Simulation summary

PET-OMat-S (machine-learned potential) run on Co3Pd2Ni2 (space group R3m), +1.6% biaxial strain in the (0001) plane, other dimensions held finished: energy relative to the unstrained cell = 8.574 meV/atom, mean in-plane stress, positive in tension = 6.700 GPa
MACE-MPA-0 (machine-learned potential) run on niobium ruthenium iridium oxide (NbRu2IrO8) (space group Imm2), pressurized to 2.5 GPa finished: volume = 11.2 Å³ per atom